{"formula": "pristine W(110)", "case": "surface W atom (bonded to 10 W, and to Cl and P of the adsorbate; 0.1 Å above the adsorbate-free surface's top heavy atom) beside reacted PCl3 (split into P (on W) and 3 × Cl (on W)), θ = 0.88 nm⁻²", "xc": "r2SCAN+rVV10", "remark": "other products may be lower", "shortest bond length W-W [Å]": 2.72, "longest bond length W-W [Å]": 3.20, "bond length W-Cl (to the adsorbate) [Å]": 2.64, "bond length W-P (to the adsorbate) [Å]": 2.78}